Calculated properties

With r²SCAN+rVV10, we obtain for a Si dangling bond (backed by three O) near the interface of SiO2 on Si0.5Ge0.5(001) strained to Si (3.6 Å into the amorphous SiO2 from interface 2, total charge 0, reaction: Si-F + H2O → Si-OH + HF) (remark: one path at one site in one model; the products have a lower arrangement; not checked against measurements) an E_final − [E(isolated neutral passivated site) + E(H2O, gas)] of 0.17 eV.